Co-Al compound Co5Al6 in C2/m, Fe dopant on a Co site (14-fold site), 1 out of 15
functional: SOGGA
average DOS within approximately ±0.4 eV of the Fermi level: 0.503 states/eV per atom

barium uranium iron selenide (Ba3UFeSe6) in R-3c, Al dopant on a Fe site, 1 out of 4
functional: r²SCAN
remark: not the ground state
average DOS within approximately ±0.4 eV of the Fermi level: 0.305 states/eV per atom
near-EF spin polarization: 76.09 %
total magnetization of the cell: 21 μB
largest on-site spin moment: 3.469 μB